First-principles data

Within r2SCAN, Pd2Pt5B2 [P-1] is found to have a formation energy of -0.21 eV atom⁻¹.
Within r2SCAN, NiPt3Zn2 [P4/mmm] is found to have a total magnetic moment per atom of 0.00 μ_B/atom.
Within r2SCAN, tetragonal La1 Li2 O2 Pu1 Se2 [P4mm] is found to have a mean atoms-in-molecules (AIM) basin volume for Li of 3.5 Å3, a mean atoms-in-molecules (AIM) basin volume for La of 19.8 Å3, a mean atoms-in-molecules (AIM) basin volume for Pu of 19.9 Å3, a mean atoms-in-molecules (AIM) basin volume for O of 12.8 Å3 and a mean atoms-in-molecules (AIM) basin volume for Se of 37.8 Å3.
Within r2SCAN, monoclinic C3 Mo2 Sc1 Zr1 [Cm] is found to have a Vzz at the Sc nucleus of -2.88 ×10²¹ V/m², an EFG asymmetry parameter η at the Sc site of 0.51, a Sc NQCC (absolute value) of 15.3 MHz, a highest pure quadrupole resonance frequency of scandium of 3.20 MHz, a Vzz at the Zr nucleus of -7.37 ×10²¹ V/m² and an EFG asymmetry parameter η at the Zr site of 0.82.